compound  symmetry  case  theory  result
GaAl2As3  Imm2  (010) surface, 6.1 Å film  HSE06@PBE  calculated band gap 1.0 eV
SiGe5C6  P31m, trigonal  -  GLLB-SC  hole mass (harmonic mean over directions) 0.503 m_e